Calculated properties

At the r2SCAN level, Pt4VS3Se7 (space group Cm) shows a computed E_gap of 0.00 eV.
According to r2SCAN, the (001) surface of Ca2PN3 (space group Cmce) (11.2 Å film) has an IP of 4.24 eV.
At the BLYP+D3(BJ) level, the (110) facet of indium gallium phosphide InGaP2 (space group Pmc2_1) (10.3 Å film) shows an IP of 4.82 eV.
According to HSE06+D3(BJ), a sheet of MnFeS2 (space group P-4m2) (2 layers) has a computed E_gap of 0.00 eV.
At the r2SCAN level, substitutional Al on the vanadium site in strontium vanadium oxide Sr3V2O8 (space group R-3m) (12.5% Al) (remark: doubtful: the cell's symmetry or starting geometry may have kept it from a lower structure) shows a maximum local spin moment of 0.425 Bohr magnetons.
At the HSE06 level, the (100) facet of B19 RhMo (11.0 Å film) (remark: doubtful: it includes the strain energy of another functional's geometry) shows a surface energy per unit area of 2.58 J m⁻².
According to LDA, substitutional Si on the As site (site 2 of 2) in a sheet of As2O3 (1 in 8) (remark: doubtful) has a CBM depth below vacuum of 3.64 eV.
At the PBEsol level, the (11-20) facet of magnesium boride MgB (space group R-3m) (9.4 Å film) shows a surface energy per unit area of 1.71 J m⁻².
At the PBEsol level, a slab cut parallel to the (110) plane of Mg-Sc-Ir compound MgSc2Ir (about 9 Å thick (on the ordered crystal's own axes), with Ru for the outermost Ir) shows an E_vac − E_F of 3.73 eV.
At the r2SCAN level, the (100) facet of yttrium manganese germanide YMn2Ge2 (space group I4/mmm) (3.9 Å film) (remark: doubtful) shows a surface energy per unit area of 1.41 J m⁻².
According to r2SCAN, the lanthanum bismuth oxide LaBiO3 (space group Pnma) has an atomic volume of 17.2 Å³/atom.
At the HSE06 level, the (11-20) facet of tistarite (Ti2O3) (7.6 Å film) (remark: doubtful: this k-mesh is coarse for a metal) shows a CBM depth below vacuum of 3.34 eV.